[r2SCAN meta-GGA] GeSi3 [P31m], neutral Ge vacancy (site 2 of 2), 72-atom cell, Si-rich (remark: doubtful): E_form = 3.73 eV
[SevenNet-l3i5+D3(BJ) (machine-learned potential)] Zn6S3Se2Te [C222], neutral S vacancy (site 1 of 2), 24-atom cell, from the pure elements: E_form = 3.89 eV